crystal & system & theory & remark & nuclear quadrupole coupling constant C_Q of ¹⁷O [MHz] \\
\hline
amorphous In-Zn mixed oxide with a molar In-to-Zn ratio of 1:2 & O atom (bonded to 2 In and 2 Zn; to 2 In and 1 Zn without the defect; 3.90 Å from the defect) at interstitial H (charge -1; as H on metal; nearest metals Zn at 1.6 Å, In at 1.8 Å, Zn at 2.3 Å, Zn at 3.3 Å and In at 3.4 Å) & HSE06 on r2SCAN geometries & such values missed their lab check; a learned potential made the glass; usually not the lowest form at this charge & 3.24 \\